Simulation summary

substitutional indium (In_Hf) near the interface in an amorphous HfO2-on-InGaZn4O7 stack, both layers amorphous, 2.0 Å into the amorphous HfO2 from interface 2, at a site bonded to 8 O; r2SCAN (remark: one site in one model; shallow levels aren't counted; includes a wider rearrangement of the stack); stable charge state at the VBM of amorphous InGaZn4O7: 0.00 e; stable charge state with the Fermi level at the conduction band minimum of a-InGaZn4O7: -1 e